- amorphous HfO2 with 6.7 OH/nm², tetraisopropoxohafnium adsorbed, surface cell area 2.39 nm², p = 10 Pa: transition-state theory on optB88-vdW//r²SCAN+rVV10 (remark: not checked against measurements; one patch of a glass that a learned potential made) log10 of the equilibrium fractional coverage by the intact molecule at 250 °C, ignoring reactions 0.0
- amorphous SiO2 with 4.1 OH/nm², reaction C4H7O2* + H2O → nPrCOOH + OH* at a full inhibitor layer of butanoic acid (bound by nPrCOOH + OH* → C4H7O2* + H2O; 3.4 per nm²), surface cell area 1.45 nm², p = 10 Pa: transition-state theory on ωB97M-V//r²SCAN+rVV10 (remark: r2SCAN+rVV10 missed its lab check on layers' densities and losses; one patch of a glass that a learned potential made; the slab has a lower form) Arrhenius activation energy for product desorption into the gas phase at 250 °C 1.08 eV, log10(k_des/s⁻¹) of the gaseous product at 250 °C 8.6
- bare W(110) slab, reaction [C4H10O3Si]H* + Hf(NMe2)4 → [C4H10O3Si]Hf(NMe2)3* + HNMe2 (Hf(NMe2)4 = tetrakis(dimethylamido)hafnium) at a full inhibitor layer of butyltrihydroxysilane (bound by Si(nBu)(OH)3 → SiC4H11O3* + ½ H2; 5.4 per nm²), less one molecule per cell,, surface cell area 1.48 nm², p = 10 Pa: transition-state theory on rev-vdW-DF2//r²SCAN+rVV10 (remark: not checked against measurements; the reference layer relaxed to a lower form; with estimated vibrations) E_a(from adsorbed state, 250 °C) in the Arrhenius rate law 1.38 eV, log10 of the rate constant from the adsorbed state in s⁻¹ at 250 °C -4.8, log10 of the back-reaction rate constant in s⁻¹ at 250 °C 9.0, log10 of the reaction probability at 250 °C -19.8
- bare Ru(0001) slab, reaction [C3H5O]* + HfCl4 → Cl* + [C3H5O]HfCl3* at a full inhibitor layer of acetone (bound by acetone → C3H5O* + ½ H2; 4.4 per nm²), surface cell area 1.57 nm², p = 10 Pa: transition-state theory on rev-vdW-DF2//r²SCAN+rVV10 (remark: not checked against measurements; from a constrained structure, not a true saddle; the top may be a constrained point on the way into the layer; with estimated vibrations) log10 of the rate constant from the adsorbed state in s⁻¹ at 250 °C 8.7
- bare TiN(100), reaction MoO2Cl2 → MoO2Cl* + Cl* at a full inhibitor layer of CF3C2H4SH (bound by CF3C2H4SH → C3H4SF3* + ½ H2; 5.6 per nm²), 1.78 nm² cell: optB88-vdW//r²SCAN+rVV10 (remark: not checked against measurements; the top may be a constrained point on the way into the layer) E_TS relative to the separated reactants 3.39 eV, shift of the transition-state energy by the inhibitor, inhibited less uninhibited surface, each at its best site 6.87 eV
- bare Cu(111) slab, reaction HfCp(NMe2)3 → C11H22HfN3* + H* (by C-H scission; HfCp(NMe2)3 = (cyclopentadienyl)tris(dimethylamido)hafnium) at a full inhibitor layer of thiophene (bound by thiophene → C4H3S* + ½ H2; 4.7 per nm²), slab cell with a surface area of 1.48 nm²: r²SCAN+rVV10 C–H distance of the forming or breaking bond in the activated complex 1.77 angstrom, H–Cu distance of the forming or breaking bond in the activated complex 1.83 angstrom, C–Cu distance of the forming or breaking bond in the activated complex 3.13 angstrom